Q: What does DFT-r2SCAN give for a Ga atom (bonded to 6 O; 2.42 Å from the defect) at interstitial H (charge +1; as a hydroxyl; nearest metals In at 2.3 Å, Ga at 2.4 Å, In at 2.5 Å, Ga at 2.6 Å and Ga at 2.9 Å) in amorphous-phase InGaZnO4 (remark: not checked against measurements; a learned potential made the glass; without the cell's charged background, about 0.2 eV higher per unit of positive charge; with the core hole its sign may differ)?
A: The ΔE_B(Ga 1s, initial state) with respect to the pristine-film Ga average is -0.23 eV and the initial-state contribution to the Ga 1s binding energy shift, referenced to the same atom with no defect present is 0.22 eV.

Q: What does DFT-r2SCAN give for a Ga atom (bonded to 4 O; to 5 O without the defect; 3.27 Å from the defect) at an O vacancy (charge +2; the missing O was bonded to 2 Ga; nearest metals Ga at 2.4 Å, Ga at 2.7 Å, Ga at 3.0 Å, Ga at 3.3 Å and Ga at 3.5 Å) in amorphous-phase Ga2O3 (remark: not checked against measurements; a learned potential made the glass; without the cell's charged background, about 0.2 eV higher per unit of positive charge; with the core hole its sign may differ)?
A: The ΔE_B(Ga 1s, initial state) with respect to the pristine-film Ga average is 0.29 eV and the initial-state contribution to the Ga 1s binding energy shift, referenced to the same atom with no defect present is 0.22 eV.

Task: estimate the DFT-r2SCAN result for a Ga atom (bonded to 4 O; 3.02 Å from the defect) at interstitial H (charge -1; as a hydroxyl; nearest metals Ga at 2.5 Å, Ga at 2.5 Å, Zn at 2.5 Å, Zn at 2.6 Å and Zn at 2.8 Å) in amorphous GaZnO_x (Ga/Zn = 1/1) (remark: not checked against measurements; a learned potential made the glass; metals trap two of the electrons, and in HSE06 such forms are almost never as stable as charge +1; without the cell's charged background, about 0.2 eV higher per unit of positive charge; with the core hole its sign may differ).
Answer: ΔE_B(Ga 1s, initial state) with respect to the pristine-film Ga average 0.10 eV and initial-state contribution to the Ga 1s binding energy shift, referenced to the same atom with no defect present -0.09 eV

Q: What does DFT-r2SCAN give for a Ga atom (neighbours O at 1.83, 1.86, 1.86 and 1.89 Å; nearest metal Zn at 2.83 Å) in amorphous GaZnO_x (Ga/Zn = 1/5) (defect-free, quenched sample 2) (remark: not checked against measurements; a learned potential made the glass)?
A: The ΔE_B(Ga 1s, initial state) with respect to the pristine-film Ga average is 0.11 eV.

Q: What does DFT-r2SCAN give for a Ga atom (bonded to 4 O; 3.34 Å from the defect) at an O vacancy holding two H (charge +2; as one H on metal and a hydroxyl; the missing O was bonded to 4 In; nearest metals In at 2.1 Å, In at 2.3 Å, In at 2.6 Å, In at 2.6 Å and In at 3.3 Å) in amorphous 4:2:3 indium-gallium-zinc oxide (remark: not checked against measurements; a learned potential made the glass; without the cell's charged background, about 0.2 eV higher per unit of positive charge; with the core hole its sign may differ)?
A: The ΔE_B(Ga 1s, initial state) with respect to the pristine-film Ga average is 0.27 eV and the initial-state contribution to the Ga 1s binding energy shift, referenced to the same atom with no defect present is 0.06 eV.

Task: estimate the DFT-r2SCAN result for a Ga atom (bonded to 4 O; 2.64 Å from the defect) at an O vacancy holding one H (charge +1; as H on metal; the missing O was bonded to 1 Ga and 2 Zn; nearest metals Zn at 1.7 Å, Zn at 1.8 Å, Ga at 2.6 Å, Zn at 3.1 Å and Ga at 3.2 Å) in amorphous 1:1:2 indium-gallium-zinc oxide (remark: not checked against measurements; a learned potential made the glass; without the cell's charged background, about 0.2 eV higher per unit of positive charge; with the core hole its sign may differ).
Answer: ΔE_B(Ga 1s, initial state) with respect to the pristine-film Ga average 0.25 eV and initial-state contribution to the Ga 1s binding energy shift, referenced to the same atom with no defect present 0.52 eV

Task: estimate the DFT-r2SCAN result for a Ga atom (bonded to 6 O; 3.71 Å from the defect) at an O vacancy holding one H (charge +1; as H on metal; the missing O was bonded to 3 Ga; nearest metals Ga at 1.8 Å, Ga at 2.0 Å, Ga at 2.2 Å, Ga at 3.1 Å and Zn at 3.1 Å) in amorphous 1:4:1 indium-gallium-zinc oxide (remark: not checked against measurements; a learned potential made the glass; without the cell's charged background, about 0.2 eV higher per unit of positive charge; with the core hole its sign may differ).
Answer: ΔE_B(Ga 1s, initial state) with respect to the pristine-film Ga average -0.44 eV and initial-state contribution to the Ga 1s binding energy shift, referenced to the same atom with no defect present 0.07 eV

Task: estimate the DFT-r2SCAN result for a Ga atom (with a share of the trapped electrons; neighbours O at 1.82, 1.90 and 1.91 Å; nearest metal Ga at 2.35 Å; 6.42 Å from the defect) at interstitial H (charge -1; as a hydroxyl; nearest metals Zn at 2.3 Å, Zn at 2.4 Å, Ga at 2.4 Å, Zn at 2.7 Å and Zn at 2.9 Å) in amorphous 1:3:6 indium-gallium-zinc oxide (remark: not checked against measurements; a learned potential made the glass; metals trap two of the electrons, and in HSE06 such forms are almost never as stable as charge +1; without the cell's charged background, about 0.2 eV higher per unit of positive charge; with the core hole its sign may differ).
Answer: ΔE_B(Ga 1s, initial state) with respect to the pristine-film Ga average 0.00 eV and initial-state contribution to the Ga 1s binding energy shift, referenced to the same atom with no defect present -0.37 eV

Q: What does DFT-r2SCAN give for a Ga atom (bonded to 5 O; 2.75 Å from the defect) at an O vacancy (charge +2; the missing O was bonded to 1 Ga and 3 Zn; nearest metals Zn at 2.2 Å, Zn at 2.4 Å, Ga at 2.7 Å, Zn at 2.9 Å and In at 3.5 Å) in amorphous 1:2:1 indium-gallium-zinc oxide (remark: not checked against measurements; a learned potential made the glass; without the cell's charged background, about 0.2 eV higher per unit of positive charge; with the core hole its sign may differ)?
A: The ΔE_B(Ga 1s, initial state) with respect to the pristine-film Ga average is -0.45 eV and the initial-state contribution to the Ga 1s binding energy shift, referenced to the same atom with no defect present is 0.12 eV.

Task: estimate the DFT-r2SCAN result for a Ga atom (neighbours O at 1.82, 1.83 and 1.86 Å; H at 1.73 Å; nearest metal Zn at 2.99 Å; 1.73 Å from the defect) at an O vacancy holding one H (charge -1; as H on metal; the missing O was bonded to 1 In, 1 Ga and 2 Zn; nearest metals Zn at 1.9 Å, Ga at 1.9 Å, Zn at 2.4 Å, In at 3.2 Å and Ga at 3.4 Å) in amorphous 3:1:2 indium-gallium-zinc oxide (remark: not checked against measurements; a learned potential made the glass; it may ionize in a larger cell; metals trap two of the electrons, and in HSE06 such forms are almost never as stable as charge +1; without the cell's charged background, about 0.2 eV higher per unit of positive charge; with the core hole its sign may differ).
Answer: ΔE_B(Ga 1s, initial state) with respect to the pristine-film Ga average 0.74 eV and initial-state contribution to the Ga 1s binding energy shift, referenced to the same atom with no defect present 0.53 eV

Q: What does DFT-r2SCAN give for a Ga atom (bonded to 5 O; 3.75 Å from the defect) at an O vacancy holding two H (charge 0; as two H on metals; the missing O was bonded to 1 In and 3 Zn; nearest metals Zn at 1.9 Å, Zn at 1.9 Å, In at 2.1 Å, Zn at 2.2 Å and In at 3.6 Å) in amorphous 5:1:6 indium-gallium-zinc oxide (remark: not checked against measurements; a learned potential made the glass; with the core hole its sign may differ)?
A: The ΔE_B(Ga 1s, initial state) with respect to the pristine-film Ga average is 0.01 eV and the initial-state contribution to the Ga 1s binding energy shift, referenced to the same atom with no defect present is -0.03 eV.

Q: What does DFT-r2SCAN give for a Ga atom (bonded to 4 O; 3.63 Å from the defect) at an O vacancy holding two H (charge +2; as one H on metal and a hydroxyl; the missing O was bonded to 2 Ga and 2 Zn; nearest metals Ga at 1.8 Å, Zn at 2.2 Å, Ga at 2.3 Å, Zn at 2.5 Å and Ga at 3.2 Å) in amorphous Ga-Zn oxide (Ga:Zn = 5:1) (remark: not checked against measurements; a learned potential made the glass; without the cell's charged background, about 0.2 eV higher per unit of positive charge; with the core hole its sign may differ)?
A: The ΔE_B(Ga 1s, initial state) with respect to the pristine-film Ga average is -0.11 eV and the initial-state contribution to the Ga 1s binding energy shift, referenced to the same atom with no defect present is 0.27 eV.

Task: estimate the DFT-r2SCAN result for a Ga atom (bonded to 4 O; 2.75 Å from the defect) at an O vacancy holding two H (charge 0; as two H on metals; the missing O was bonded to 3 In and 1 Ga; nearest metals Ga at 1.9 Å, In at 2.3 Å, In at 2.3 Å, In at 2.4 Å and In at 3.5 Å) in amorphous 5:1:3 indium-gallium-zinc oxide (remark: not checked against measurements; a learned potential made the glass; with the core hole its sign may differ).
Answer: ΔE_B(Ga 1s, initial state) with respect to the pristine-film Ga average -0.29 eV and initial-state contribution to the Ga 1s binding energy shift, referenced to the same atom with no defect present 0.14 eV

Task: estimate the DFT-r2SCAN result for a Ga atom (bonded to 4 O; 3.94 Å from the defect) at an O vacancy holding two H (charge +2; as one H on metal and a hydroxyl; the missing O was bonded to 4 Ga; nearest metals Ga at 1.8 Å, Ga at 2.0 Å, Ga at 2.2 Å, Ga at 2.2 Å and Ga at 3.3 Å) in amorphous InGaO_x (In/Ga = 1/2) (remark: not checked against measurements; a learned potential made the glass; without the cell's charged background, about 0.2 eV higher per unit of positive charge; with the core hole its sign may differ).
Answer: ΔE_B(Ga 1s, initial state) with respect to the pristine-film Ga average -0.10 eV and initial-state contribution to the Ga 1s binding energy shift, referenced to the same atom with no defect present 0.06 eV

Q: What does DFT-r2SCAN give for a Ga atom (bonded to 4 O; 2.59 Å from the defect) at interstitial H (charge -1; as a hydroxyl; nearest metals Ga at 2.4 Å, Zn at 2.6 Å, Ga at 2.6 Å, Ga at 2.6 Å and In at 2.9 Å) in amorphous 2:1:1 indium-gallium-zinc oxide (remark: not checked against measurements; a learned potential made the glass; the structure isn't a minimum in HSE06; metals trap two of the electrons, and in HSE06 such forms are almost never as stable as charge +1; includes a lasting rearrangement of the glass; without the cell's charged background, about 0.2 eV higher per unit of positive charge; with the core hole its sign may differ)?
A: The ΔE_B(Ga 1s, initial state) with respect to the pristine-film Ga average is 0.13 eV and the initial-state contribution to the Ga 1s binding energy shift, referenced to the same atom with no defect present is 0.00 eV.

Task: estimate the DFT-r2SCAN result for a Ga atom (bonded to 4 O; 3.60 Å from the defect) at interstitial H (charge -1; as H on metal; nearest metals Ga at 1.6 Å, In at 1.9 Å, Ga at 2.7 Å, Zn at 3.1 Å and Ga at 3.2 Å) in amorphous 2:2:1 indium-gallium-zinc oxide (remark: not checked against measurements; a learned potential made the glass; usually not the lowest form at this charge; without the cell's charged background, about 0.2 eV higher per unit of positive charge; with the core hole its sign may differ).
Answer: ΔE_B(Ga 1s, initial state) with respect to the pristine-film Ga average -0.40 eV and initial-state contribution to the Ga 1s binding energy shift, referenced to the same atom with no defect present -0.06 eV

Q: What does DFT-r2SCAN give for a Ga atom (bonded to 5 O; 2.99 Å from the defect) at interstitial H (charge -1; as H on metal; nearest metals Ga at 1.6 Å, Zn at 1.7 Å, Ga at 2.5 Å, Ga at 3.0 Å and In at 3.0 Å) in amorphous 2:3:1 indium-gallium-zinc oxide (remark: not checked against measurements; a learned potential made the glass; usually not the lowest form at this charge; includes a lasting rearrangement of the glass; without the cell's charged background, about 0.2 eV higher per unit of positive charge; with the core hole its sign may differ)?
A: The ΔE_B(Ga 1s, initial state) with respect to the pristine-film Ga average is -0.53 eV and the initial-state contribution to the Ga 1s binding energy shift, referenced to the same atom with no defect present is -0.08 eV.

Task: estimate the DFT-r2SCAN result for a Ga atom (bonded to 4 O; 2.65 Å from the defect) at interstitial H (charge +1; as a hydroxyl; nearest metals Ga at 2.3 Å, Zn at 2.5 Å, In at 2.5 Å, Ga at 2.6 Å and Zn at 2.9 Å) in amorphous 2:1:2 indium-gallium-zinc oxide (remark: not checked against measurements; a learned potential made the glass; without the cell's charged background, about 0.2 eV higher per unit of positive charge; with the core hole its sign may differ).
Answer: ΔE_B(Ga 1s, initial state) with respect to the pristine-film Ga average 0.39 eV and initial-state contribution to the Ga 1s binding energy shift, referenced to the same atom with no defect present 0.05 eV

Task: estimate the DFT-r2SCAN result for a Ga atom (bonded to 4 O; 3.17 Å from the defect) at an O vacancy (charge +2; the missing O was bonded to 2 Ga and 1 Zn; nearest metals Zn at 2.6 Å, Ga at 2.9 Å, Ga at 3.0 Å, Ga at 3.1 Å and Ga at 3.2 Å) in amorphous GaZnO_x (Ga/Zn = 2/1) (remark: not checked against measurements; a learned potential made the glass; without the cell's charged background, about 0.2 eV higher per unit of positive charge; with the core hole its sign may differ).
Answer: ΔE_B(Ga 1s, initial state) with respect to the pristine-film Ga average -0.04 eV and initial-state contribution to the Ga 1s binding energy shift, referenced to the same atom with no defect present 0.02 eV